compound & symmetry & method & remark & ΔH$_{f}$ [eV per atom] \\
\hline
AgCuCdGeSeS3 & P1 & PET-OMAD-S+D3(BJ) (machine-learned potential) & - & -0.4 \\
C$_{2}$ZnN$_{2}$S$_{2}$ & No. 14 & r2SCAN+D3(BJ) & - & 0.0 \\
ZrTi2S3Se3 & P3m1 & optB88-vdW & - & -1.4 \\
YInN2 & I41/amd & GGA-PBEsol & - & -0.9 \\
KSnFI$_{2}$ & No. 11 & r²SCAN & doubtful: it includes the strain energy of another functional's geometry & -1.7 \\
TaWMoAs$_{3}$ & No. 146 & LAK & - & -0.2 \\
Mg3CdO4 & Imm2 & GGA-PBEsol & - & -2.2 \\
CsKPbF$_{6}$ & No. 149 & r²SCAN & - & -2.6 \\
In3Ga2AlP6 & C222 & PET-OMAD-S (machine-learned potential) & - & -0.3 \\
Sc$_{3}$Pd$_{2}$Ni & No. 123 & GGA-PBEsol & - & -0.8 \\
BAl$_{4}$As$_{5}$ & No. 82 & AM05 & - & -0.3 \\
Mg2GeO4 & Imma & r²SCAN & - & -2.5 \\